With revTPSS, we obtain for hexagonal CuS (remark: the same as without the splitting, since it is a metal in revTPSS) a highest Γ phonon frequency (with NAC) of 435 cm^-1.
With RPBE, we obtain for alpha-GaTe (remark: it relaxed far from the starting structure) a static dielectric constant κ of 8. In the lab, it shows a static permittivity of 9.66 (monoclinic, in the basal plane).